Computed values

According to BEEF-vdW, MgCd2Hg2S5 (space group Imm2) has a calculated VBM–CBM gap of 0.74 eV.

According to vdW-DF3-opt2, the (100) facet of Pd2Au6Al (space group C2/m) (film thickness 14.1 Å) (remark: doubtful: it includes the strain energy of another functional's geometry) has a surface energy σ of 1.23 J m⁻².

At the r2SCAN meta-GGA level, the (10-11) surface of RuCo6 (space group R-3) (4.1 Å film) shows a DOS within ~0.2 eV of E_F of 0.914 states/eV per atom, a spin polarisation of the electronic states near the Fermi level of -71.75 % and a max. atomic spin moment m_s of 2.159 Bohr magnetons.

At the HSE06 hybrid DFT level, copper at the lithium position in LiYW2O8 (lithium yttrium tungstate) (space group P2/c) (1 in every 4 substituted) shows a calculated largest gap near E_F of 2.465 eV and a calculated HOMO-LUMO gap of 2.465 eV.

According to r²SCAN+SOC, the (100) facet of K2HgGeSe4 (space group I-42m) (film thickness 15.9 Å) has a conduction band minimum below the vacuum level of 3.76 eV.

At the HISS level, In2SSe2 (space group C2/m) shows a calculated VBM–CBM gap of 2.39 eV.

At the HSE06 hybrid DFT level, TiPtNiZn (space group I-4m2) (remark: doubtful: the average over energy may be far from the value at the Fermi level itself, and can even change the other way) shows a DOS within ~0.2 eV of E_F of 0.100 states/eV per atom.

According to SevenNet-l3i5 (machine-learned potential), a sheet of ZrTiTe4 (space group C2/m) (1L) (remark: doubtful: it includes the strain energy of another functional's geometry) has a ΔH_f of -0.80 eV per atom.

At the rev-vdW-DF2 level, a sheet of ScSbS3 (space group P21/m) (1L) shows a calculated minimum direct band gap of 1.206 eV.

At the r2SCAN meta-GGA level, RbKMn2F6 (space group I-42m) (remark: not the ground state) shows a max. atomic spin moment m_s of 4.624 Bohr magnetons.

At the DFT (PBEsol) level, a neutral molybdenum monovacancy (site 4 of 4) in TaMo4CN4 (space group P3m1) (40-atom host supercell) shows a DOS within ~0.4 eV of E_F of 0.429 states/eV per atom.

According to r2SCAN meta-GGA, the (101) surface of Nb4MoGe3 (space group I4/mcm) (11.3 Å film) has a mean nearest-neighbor separation of 2.633 Å, a height difference between the highest and lowest nuclei in the film of 9.967 Å and a shortest nearest-neighbor distance of 2.531 Å.

At the HSE06 hybrid DFT level, gold at the rhodium position (site 1 of 3) in La2Rh5B4 (space group Fmmm) (1 in every 15 substituted) shows a DOS within ~0.4 eV of E_F of 0.280 states/eV per atom.

At the DFT (PBEsol) level, the (311) facet of L12 MnPt3 (space group Pm-3m) (film thickness 4.7 Å) shows a surface energy σ of 2.35 J m⁻².

At the r²SCAN+SOC level, a neutral Rh vacancy in ScRh3B4 (space group P63/m) (32-atom cell, from the pure elements) (remark: doubtful: it includes the strain energy of another functional's geometry) shows an energy of formation of 3.43 eV.

At the BLYP level, a neutral zinc monovacancy (site 1 of 3) in MgZn7S8 (space group P3m1) (supercell size: 32 atoms, reference: pure elements) (remark: doubtful: it includes the strain energy of another functional's geometry) shows an energy of formation of 3.86 eV.